DFT results

Compound & Symmetry & System & Method & Pair association energy (negative favors association) [eV] \\
\hline
triclinic Ge$_{8}$SnSe$_{7}$ & P1, No. 1 & close pair & rVV10 & -0.495 \\
Cr16Si2Al9 & Imm2 & middle pair & PET-MAD-S 1.6 (machine-learned potential) & -0.041 \\